DFT results

| crystal | symmetry | case | theory | result |
|---|---|---|---|---|
| NbIr | P4/mmm | Li substituting for Nb, 1 in 16 | r²SCAN+rVV10 | average DOS within approximately ±0.4 eV of the Fermi level 0.777 states/eV per atom |
| Ti5TaIr2 | P-4m2 | Ni substituting for Ir, 1 in 8 | r²SCAN+rVV10 | average DOS within approximately ±0.4 eV of the Fermi level 1.090 states/eV per atom |
| Fe4Ge3Mn | Im-3m | - | TM | average DOS within approximately ±0.4 eV of the Fermi level 0.504 states/eV per atom; spin polarisation of the electronic states near the Fermi level 72.40 %; maximum spin magnetic moment on a single atom 2.702 μ_B |
| Ir4Ni5 | I4/mmm | - | DFT (PBEsol) | V/N 12.1 Å³/atom |